stack of two identically oriented MoSe2 monolayers gliding from the AbA BcB to the AbA CaC arrangement, anion sites in capitals, lowest plane first, at a biaxial strain of +2% by r2SCAN+rVV10 (remark: this method missed its lab check) -> domain wall (DW) width (shear type, Frenkel-Kontorova estimate) 3.73 nm
antiparallel bilayer PtS2 sliding from AbC AcB to AbC BaC stacking, anion sites in capitals, lowest plane first, at a biaxial strain of +2% by DFT-LDA (remark: the same calculation in r2SCAN+rVV10 missed its lab check) -> domain wall (DW) width (shear type, Frenkel-Kontorova estimate) 2.82 nm
a parallel bilayer of MoS2 sliding from AbA BcB to AbA CaC stacking, at +1% biaxial strain, sites lettered from the bottom, anions in capitals by rev-vdW-DF2 (remark: the same calculation in r2SCAN+rVV10 missed its lab check; sensitive to the choice of valence shells) -> domain wall (DW) width (shear type, Frenkel-Kontorova estimate) 3.69 nm
two-quintuple-layer α-In2Se3 slab (tetrahedral sides away from the van der Waals gap) during interlayer slip from AbBcA-BaCcB to AbBcA-CbAaC, anion sites in capitals, lowest plane first, at a biaxial strain of +2% by DFT-LDA (remark: the same calculation in r2SCAN+rVV10 missed its lab check) -> domain wall (DW) width (shear type, Frenkel-Kontorova estimate) 2.91 nm